Computed values

Calculations on half-Heusler LiMgSb (F-43m) with r2SCAN+rVV10 yield a volumetric mass density of 3.52 g cm⁻³, an energy relative to competing phases of -87 meV atom⁻¹ and a cohesive energy (E_coh) of 2.76 eV/atom.

With DFT (r2SCAN), we obtain for Rb2KAsF6 (Fm-3m) a volume per atom of 18.7 A^3/atom.